Calculated properties

Crystal, Symmetry, Case, Method, Remark, Total net spin on nitrogen atoms [electrons], Total net spin on oxygen atoms [electrons], Total net spin on silicon atoms [electrons]
beta-Si3N4, P63/m, "interstitial O, charge -1, spin 1/2, about Cs symmetry", HSE06, this charge is never the stable one, 0.25, 0.76, -0.02
Si2N2O, Cmc21, "vacancy of O, charge -1, spin 1/2, about C1 symmetry", HSE06, -, 0.26, 0.07, 0.68